Computed values

At the r2SCAN level, Ca4La2As3O2 in I4/mmm, #139 shows a density of electronic states g(E) within roughly 0.4 eV on either side of the Fermi level of 0.250 states/eV per atom.

At the optB86b-vdW level, a tin substitutional on gallium in Rh7Ga in Fm-3m, #225 (sublattice concentration 1/4) shows a density of electronic states g(E) within roughly 0.4 eV on either side of the Fermi level of 1.093 states/eV per atom.

According to r2SCAN, TaNb4Se2S2 in C2/m, #12 has a density of electronic states g(E) within roughly 0.4 eV on either side of the Fermi level of 0.492 states/eV per atom.

At the HSE06 level, MgZrPdAg in F-43m shows a density of electronic states g(E) within roughly 0.4 eV on either side of the Fermi level of 0.576 states/eV per atom.